According to HSE06@PBE, AlMgPO5 (space group No. 14) has a theoretical energy gap of 6.96 eV.